DFT results

| compound | space group | theory | bulk modulus [GPa] |
|---|---|---|---|
| InAlBAs3 | Pmn2_1, orthorhombic | PBEsol | 76 |
| Hg2Zn3S5 | R3m, rhombohedral | Stillinger-Weber (force field) | 87 |
| InAlS2 | Cc, monoclinic | PBEsol | 35 |
| Ga6AlSb7 | R3m, rhombohedral | PET-MAD-S 1.6 (machine-learned potential) | 49 |
| MgZrPdCu | F-43m, cubic | PET-OMat-S (machine-learned potential) | 109 |
| K2TiTaO6 | Fm-3m, cubic | PBEsol | 176 |
| Ca2MgAl3 | R-3m | PBEsol | 50 |
| PtSnS | Pca2_1, orthorhombic | PBEsol | 134 |
| MgHgSiGeAs4 | I-4, tetragonal | PBEsol | 62 |
| Cs2CdZnF6 | Fm-3m, cubic | PBEsol | 69 |
| PbHgSeTe | Cm, monoclinic | r²SCAN | 33 |
| LaGa3Al2 | P-3m1 | PBEsol | 73 |